r2SCAN predicts that the lithium peroxide(001) surface [Pnma] (film thickness 9.2 Å) has an ionization energy of 4.1 eV.